MgSiO2(CO3) (space group C2); r²SCAN+rVV10; density ρ 2.75 g/cc; energy above the convex hull of competing phases 73 meV atom⁻¹; atomization energy per atom 6.06 eV atom⁻¹
Mo₂OBr₂Cl₄ (space group #2); r²SCAN+rVV10; density ρ 4.04 g/cc; energy above the convex hull of competing phases 11 meV atom⁻¹; atomization energy per atom 3.75 eV atom⁻¹
Zn₃Ti₂Si (space group #194); r2SCAN; density ρ 6.11 g/cc; energy above the convex hull of competing phases 95 meV atom⁻¹; atomization energy per atom 3.41 eV atom⁻¹; DOS at EF 0.26 per eV per atom
Mg2MnAl2V3O2(PO4)4(OH)F (space group Pm); r²SCAN+U; density ρ 3.20 g/cc
AuAgCF₆ (space group #2); r²SCAN+rVV10; density ρ 5.91 g/cc; energy above the convex hull of competing phases 46 meV atom⁻¹; DOS at EF 0.09 per eV per atom
NiZnCdMg₄O₇ (space group #160); r²SCAN+U; density ρ 5.36 g/cc; energy above the convex hull of competing phases 53 meV atom⁻¹
Ge₂O₇B₂ (space group #8); r2SCAN; density ρ 2.64 g/cc; energy above the convex hull of competing phases 69 meV atom⁻¹; atomization energy per atom 5.72 eV atom⁻¹
Sr2MnOS3 (space group P2); r2SCAN; density ρ 3.79 g/cc; energy above the convex hull of competing phases 68 meV atom⁻¹; atomization energy per atom 4.65 eV atom⁻¹
SrAgSb (space group P63/mmc); r²SCAN+rVV10; density ρ 6.27 g/cc; energy above the convex hull of competing phases -96 meV atom⁻¹; atomization energy per atom 3.51 eV atom⁻¹
HfN (space group #166); r2SCAN; density ρ 13.76 g/cc; energy above the convex hull of competing phases 39 meV atom⁻¹; atomization energy per atom 7.45 eV atom⁻¹; DOS at EF 0.28 per eV per atom; vs measured: HfN (NaCl type, Fm-3m): cohesive energy = 7.99 eV per atom; HfN (cubic, Fm-3m): density = 13.9 g/cm³
TaGaO₂ (space group #51); r2SCAN; density ρ 7.90 g/cc; energy above the convex hull of competing phases 58 meV atom⁻¹; atomization energy per atom 6.27 eV atom⁻¹; DOS at EF 0.12 per eV per atom
Zn₂PdRh (space group #123); r2SCAN; density ρ 10.43 g/cc; energy above the convex hull of competing phases -14 meV atom⁻¹; atomization energy per atom 3.68 eV atom⁻¹; DOS at EF 0.22 per eV per atom
LaCoHf2N4 (space group Pmma); r2SCAN; density ρ 10.34 g/cc; energy above the convex hull of competing phases 133 meV atom⁻¹; atomization energy per atom 6.49 eV atom⁻¹; DOS at EF 0.28 per eV per atom
ZnMn₃Nb₃Si₂ (space group #62); r2SCAN; density ρ 7.02 g/cc; energy above the convex hull of competing phases 75 meV atom⁻¹; atomization energy per atom 4.81 eV atom⁻¹; DOS at EF 0.63 per eV per atom
In2WO3 (space group P-1); r2SCAN; density ρ 7.48 g/cc; atomization energy per atom 5.06 eV atom⁻¹; DOS at EF 0.08 per eV per atom
Sc₃O₅ (space group #187); r2SCAN; density ρ 3.58 g/cc; energy above the convex hull of competing phases 303 meV atom⁻¹; atomization energy per atom 6.60 eV atom⁻¹